With HISS, we obtain for an O vacancy with added H near the interface of SiO2 on Si(001) (model 2) (d$_{int}$ = 0.8 Å (in Si, from interface #1)) (remark: one site in one model; shallow levels aren't counted; the passivant doesn't stay bonded at the defect; includes a wider rearrangement of the stack) a charge state of lowest formation energy with E$_{F}$ at the silicon valence band edge of 1 e and an equilibrium charge state at E$_{F}$ = E$_{C}$ in Si of -1 e.
With DFT-r2SCAN, we obtain for interstitial H in the Si$_{3}$N$_{4}$/Si(001) interface region (depth of 4.3 Å in amorphous Si$_{3}$N$_{4}$ from interface 2, 1 N neighbor(s) in charge state +1, 1 Si neighbor(s) in charge state -1) (remark: one site in one model; shallow levels aren't counted) a charge state of lowest formation energy with E$_{F}$ at the silicon valence band edge of 1 e and an equilibrium charge state at E$_{F}$ = E$_{C}$ in Si of -1 e.
Calculations on a near-interface dangling-bond defect on a Si atom bonded to three other Si atoms, in Al-doped HfO$_{2}$/SiO$_{2}$ on (001) silicon (in the silicon, 0.7 Å away from interface 1 with SiO$_{2}$, top (001) face) with DFT-HSE06 (remark: one site in one model; shallow levels aren't counted) yield a charge state of lowest formation energy with E$_{F}$ at the silicon valence band edge of 1 e and an equilibrium charge state at E$_{F}$ = E$_{C}$ in Si of -1 e.
Calculations on an N vacancy near the interface of Si4O5N2 on Si(001) (3.4 Å into the amorphous Si4O5N2 from interface 1, at a site bonded to 3 Si) with HISS (remark: one site in one model; shallow levels aren't counted; the defect moves or rebonds away from this site; includes a wider rearrangement of the stack) yield a charge state of lowest formation energy with E$_{F}$ at the silicon valence band edge of 1 e and an equilibrium charge state at E$_{F}$ = E$_{C}$ in Si of -1 e.